First-principles data

- TiPdCuAl in F-43m, cubic: r2SCAN mean atoms-in-molecules (AIM) basin volume for Ti 9.9 Å³, mean atoms-in-molecules (AIM) basin volume for Pd 22.5 Å³, mean atoms-in-molecules (AIM) basin volume for Cu 15.8 Å³, mean atoms-in-molecules (AIM) basin volume for Al 8.7 Å³
- Y2Hf3Si4 in P2_1/c, monoclinic: r2SCAN average volume per atom 20 A^3/atom
- Zr4BN3 in Pm-3m, cubic: r2SCAN (remark: metallic, and in good metals electrons carry most of the heat) κe (Wiedemann–Franz, 300 K) 31 W/m-K, Pugh's ductility index (B/G) 1.47, speed of sound (longitudinal) 8.07 km s⁻¹, shear sound velocity 4.82 km s⁻¹, average sound velocity 5.33 km s⁻¹, ΘD 682 K, minimum lattice thermal conductivity 1.8 W/m-K
- RbHSO4 in P2_1/c, monoclinic: r2SCAN shifted to the HSE06 gap direct absorption onset at α = 1 μm⁻¹ 8.70 eV, theoretical absorption threshold measured from the band-gap energy 1.29 eV, direct absorption onset at α = 10 μm⁻¹ 9.55 eV, direct absorption coefficient at 589 nm 0.00 per μm, η_max of an ideal 0.5 μm thick solar cell (direct transitions only) 0.0 %
- Sr2ZnNpO6 in C2/m: r2SCAN average volume per atom 14 A^3/atom
- KCa2ReN4 in Pmn2_1, orthorhombic: r2SCAN electron band mass 2.80 m_e
- CoPt5Zn4 in P4/mmm, tetragonal: r2SCAN colour parameter L* 81, colour parameter a* 0.00, CIE 1976 b* coordinate 4, C* 4
- Na2Mn(CO3)(PO4) in P2_1/m, monoclinic: r2SCAN+U distance to the convex hull 0.0 meV per atom, density ρ 2.83 g/cc